{"compound": "amorphous Ga-Zn oxide (Ga:Zn = 1:5)", "system": "Zn atom (bonded to 4 O; 3.84 Å from the defect) at interstitial H (charge -1; as a hydroxyl; nearest metals Zn at 2.5 Å, Zn at 2.5 Å, Zn at 2.6 Å, Zn at 2.6 Å and Zn at 2.9 Å)", "method": "DFT-r2SCAN", "remark": "not checked against measurements; a learned potential made the glass; it may ionize in a larger cell; metals trap two of the electrons, and in HSE06 such forms are almost never as stable as charge +1; includes a lasting rearrangement of the glass; without the cell's charged background, about 0.2 eV higher per unit of positive charge; with the core hole its sign may differ", "Zn 1s binding energy shift in the initial-state approximation, relative to the Zn mean in the pristine film [eV]": -0.29, "Zn 1s binding energy shift without final-state effects, relative to the same atom in the absence of the defect [eV]": -0.18}
{"compound": "amorphous ternary oxide containing indium and zinc in a mole ratio of 1 to 5", "system": "Zn atom (bonded to 3 O and 1 H; to 4 O without the defect; 1.67 Å from the defect) at an O vacancy with one H 2.3 Å away (charge -1; as H on metal; the missing O was bonded to 1 In and 4 Zn; the metals nearest to the vacant site are Zn at 1.5 Å, Zn at 1.7 Å, Zn at 2.0 Å, Zn at 2.4 Å and In at 2.4 Å)", "method": "DFT-r2SCAN", "remark": "not checked against measurements; a learned potential made the glass; it may ionize in a larger cell; metals trap two of the electrons, and in HSE06 such forms are almost never as stable as charge +1; without the cell's charged background, about 0.2 eV higher per unit of positive charge; with the core hole its sign may differ", "Zn 1s binding energy shift in the initial-state approximation, relative to the Zn mean in the pristine film [eV]": 0.79, "Zn 1s binding energy shift without final-state effects, relative to the same atom in the absence of the defect [eV]": 0.55}
{"compound": "amorphous ternary oxide containing indium and zinc in a mole ratio of 1 to 2", "system": "Zn atom (bonded to 4 O; 3.27 Å from the defect) at an O vacancy (charge 0; the missing O was bonded to 1 In and 2 Zn; nearest metals Zn at 1.6 Å, Zn at 1.6 Å, In at 1.9 Å, Zn at 3.3 Å and Zn at 3.4 Å)", "method": "DFT-r2SCAN", "remark": "not checked against measurements; a learned potential made the glass; with the core hole its sign may differ", "Zn 1s binding energy shift in the initial-state approximation, relative to the Zn mean in the pristine film [eV]": -0.01, "Zn 1s binding energy shift without final-state effects, relative to the same atom in the absence of the defect [eV]": 0.05}
{"compound": "a-InGaZnO (In:Ga:Zn = 1:3:6)", "system": "Zn atom (neighbours O at 1.93, 1.93, 2.07 and 2.09 Å; nearest metal Zn at 2.71 Å; 3.06 Å from the defect) at interstitial H (charge +1; as a hydroxyl; nearest metals Zn at 2.5 Å, Ga at 2.7 Å, In at 2.8 Å, Zn at 3.0 Å and Zn at 3.1 Å)", "method": "DFT-r2SCAN", "remark": "not checked against measurements; a learned potential made the glass; without the cell's charged background, about 0.2 eV higher per unit of positive charge; with the core hole its sign may differ", "Zn 1s binding energy shift in the initial-state approximation, relative to the Zn mean in the pristine film [eV]": 0.69, "Zn 1s binding energy shift without final-state effects, relative to the same atom in the absence of the defect [eV]": 0.43}